According to r²SCAN, C14 Laves phase Re2Y has a formation energy of -0.23 eV/atom. As measured, Re2Y (P63/mmc) has a formation enthalpy of -32.45 kcal/mol, or -0.4691 eV/atom (298 K).
At the r²SCAN level, 8-manganese tetraphosphide shows a formation energy of -0.34 eV/atom.
According to r²SCAN, orthorhombic Rh2NiMg3 (Cmmm) has a formation energy of -0.37 eV/atom.
According to r2SCAN+rVV10, tetragonal SnCdTl2Te4 (I-42m) has a formation energy of -0.38 eV/atom.
At the r2SCAN+rVV10 level, trigonal Tl7Hg2 (P-3m1) shows a formation energy of 0.00 eV/atom.
According to HSE, TmAgW2O8 (P2/c) has a formation energy of -2.27 eV/atom.
At the r²SCAN level, orthorhombic InAuBa3 (Pnma) shows a formation energy of -0.51 eV/atom.
According to r2SCAN+rVV10, rhombohedral Rb2SrSe2O6 (R-3m) has a formation energy of -1.83 eV/atom.